DFT results

LDA predicts that Y₂Sb [P4/nmm, no. 129] has an atomic volume of 26.5 Å³/atom.

rVV10 predicts that C₁₀O₁₀Tc₂ [C2/c, no. 15] (remark: doubtful) has a conduction-band effective mass of 2.59 m_0.